First-principles data

Crystal	Method	Remark	E_seg relative to the most stable bulk Mo site (negative = bound) [eV]
grain boundary diffusion of F in bcc Mo along the Σ5(210)[001] symmetric tilt boundary	r2SCAN	this method missed its lab check	-2.68